Simulation summary

DFT (LDA) gives Lu2TeS (P63/mmc) a near-Fermi-level density of states (DOS, window half-width ≈ 0.2 eV) of 0.222 states/eV per atom and a total-energy difference E − E_R-3m of -57.79 meV atom⁻¹. DFT-r2SCAN predicts that Ru2ReSb (I4/mmm, no. 139) has a near-Fermi-level density of states (DOS, window half-width ≈ 0.2 eV) of 1.081 states/eV per atom and a Fermi-surface average of v_F of 2.956 10⁵ m/s. DFT-PBEsol predicts that Mn3CrMo4 (P4/mmm, no. 123) (remark: doubtful) has a near-Fermi-level density of states (DOS, window half-width ≈ 0.2 eV) of 1.217 states/eV per atom, a degree of spin polarisation around E_F of 4.28 % and a maximum local spin moment of 0.822 μB. DFT-r2SCAN predicts that Pd2Ta5 (I4/mmm, no. 139) (+1.2% uniaxial strain parallel to [100]) has a near-Fermi-level density of states (DOS, window half-width ≈ 0.2 eV) of 0.802 states/eV per atom, a total energy per atom referenced to zero strain of 1.396 meV atom⁻¹ and a uniaxial normal stress (compression negative) of 1.913 GPa. PBEsol+SOC gives Al3NiTi2 (R-3m, no. 166) a near-Fermi-level density of states (DOS, window half-width ≈ 0.2 eV) of 1.077 states/eV per atom. DFT-PBEsol predicts that WFe3Ni4 (I4/mmm) (at 2 GPa) has a near-Fermi-level density of states (DOS, window half-width ≈ 0.2 eV) of 0.972 states/eV per atom, a degree of spin polarisation around E_F of -25.45 % and a maximum local spin moment of 2.503 μB. DFT-r2SCAN gives LuY4P5 (I4/m, no. 87) (biaxially strained by +3% in the (001) plane, cell otherwise fixed) a near-Fermi-level density of states (DOS, window half-width ≈ 0.2 eV) of 0.059 states/eV per atom, a total energy per atom referenced to zero strain of 27.11 meV atom⁻¹ and a mean in-plane stress (negative in compression) of 6.041 GPa. mTASK predicts that In5Ni4 (I4/mmm, no. 139) has a near-Fermi-level density of states (DOS, window half-width ≈ 0.2 eV) of 0.481 states/eV per atom.